DFT results

At the PET-MAD-S 1.6 (machine-learned potential) level, InSrN [#131] shows a K0 of 61 GPa.

According to SevenNet-0+D3(BJ) (machine-learned potential), In₈P₅As₃ [#6] has a K0 of 59 GPa.